Computed values

compound & space group & method & result \\
\hline
YNi$_2$Sn$_2$ & P4/nmm, No. 129 & DFT-r2SCAN & Y 4d partial density of states at the Fermi level per eV per Y atom 0.65; Ni 3d partial density of states at the Fermi level per eV per Ni atom 0.50; Sn 5s partial density of states at the Fermi level per eV per Sn atom 0.028; Sn 5p partial density of states at the Fermi level per eV per Sn atom 0.30 \\
Ca$_4$IrSn & C2/c, No. 15 & DFT-r2SCAN & Ca 3d partial density of states at the Fermi level per eV per Ca atom 0.39; Ir 5d partial density of states at the Fermi level per eV per Ir atom 0.23; Sn 5s partial density of states at the Fermi level per eV per Sn atom 0.031; Sn 5p partial density of states at the Fermi level per eV per Sn atom 0.60 \\
Ba$_2$ScMg$_3$Sn$_4$ & P$\bar{4}$m2, No. 115 & DFT-r2SCAN & Ba 5d partial density of states at the Fermi level per eV per Ba atom 0.32; Sc 3d partial density of states at the Fermi level per eV per Sc atom 0.81; Sn 5s partial density of states at the Fermi level per eV per Sn atom 0.031; Sn 5p partial density of states at the Fermi level per eV per Sn atom 0.19 \\
Hf$_2$TiAl & Pmma, No. 51 & DFT-r2SCAN & Hf 5d partial density of states at the Fermi level per eV per Hf atom 0.53; Ti 3d partial density of states at the Fermi level per eV per Ti atom 0.78; Al 3p partial density of states at the Fermi level per eV per Al atom 0.15 \\